Computed values

hybrid DFT (HSE06) run on triclinic Hf7O20Ti3 (P-1, #2) finished: E_f = -3.48 eV per atom
DFT (PBE) run on B2 AlPd (Pm-3m, #221) finished: E_f = -0.86 eV per atom; vs experiment: AlPd (phase not stated): formation enthalpy -180 kJ/mol
r2SCAN+rVV10 run on monoclinic I2Te2U (C2/m, #12) finished: E_f = -0.88 eV per atom
DFT (r2SCAN) run on Th2Ti4H9 (R3) finished: atomic volume = 10.7 A^3/atom
DFT (r2SCAN) run on monoclinic LiO4RbW (Cc, #9) finished: E_f = -2.40 eV per atom
the RPA on formation and cohesion (on PBEsol's orbitals) run on cubic GeLi2Zn (F-43m, #216) finished: E_f (RPA) = -0.35 eV per atom, cohesive energy in the random-phase approximation = 2.27 eV per atom
r2SCAN+U run on monoclinic CrFe3O6 (Cm, #8) finished: density = 4.78 g/cm³, E_compound − E_competing phases = 65 meV atom⁻¹
r2SCAN+rVV10 run on low-temperature orthorhombic ammonia borane (NH3BH3) finished: density = 0.84 g/cm³, E_compound − E_competing phases = 48 meV atom⁻¹, energy of cohesion = 3.45 eV per atom; vs experiment: density 0.7799 g/cm³ (orthorhombic (low-temperature), 200 K, from measured cell)
DFT (r2SCAN) run on monoclinic germanium arsenide (C2/m, #12) finished: atomic volume = 24.9 A^3/atom
DFT (r2SCAN) run on rhombohedral CoIrMnSi (R-3m, #166) finished: net magnetization = 1.25 μ_B/atom
DFT (r2SCAN) run on hexagonal CdNaP (P63/mmc, #194) finished: compression modulus = 36 GPa
DFT (r2SCAN) run on orthorhombic AuFr3Sn4 (Imm2, #44) finished: E_f = -0.35 eV per atom
DFT (r2SCAN) run on LiBiO3 (R3c) finished: E_f = -1.33 eV per atom
DFT (r2SCAN) run on orthorhombic silver(II) fluoride (Cmmm, #65) finished: maximum atomic magnetic moment μ_max = 0.33 μ_B, net magnetization = 0.00 T, energy gain of the FM state over the most stable alternative spin configuration = -22 meV per magnetic atom; vs experiment: AgF2 (orthorhombic, Pbca): ordered moment 0.66 μB (for Ag, 4.2 K)
r2SCAN+rVV10 run on HgCr2S4 (Fd-3m) finished: density = 5.33 g/cm³, E_compound − E_competing phases = -36 meV atom⁻¹, energy of cohesion = 3.80 eV per atom; vs experiment: density 5.32 g/cm³ (spinel)
a learned potential, on a structure that the potential relaxed and DFT didn't run on orthorhombic C2Mo2V (Pbcn, #60) finished: V_MLIP (MLIP-relaxed geometry, not DFT-relaxed) = 10.99 A^3/atom, energy of formation ΔE_f from a machine-learned interatomic potential at the geometry optimized with that potential rather than DFT = -0.277 eV per atom, ΔE_MLIP vs. competing phases (MLIP-relaxed, not DFT-relaxed) = 29 meV atom⁻¹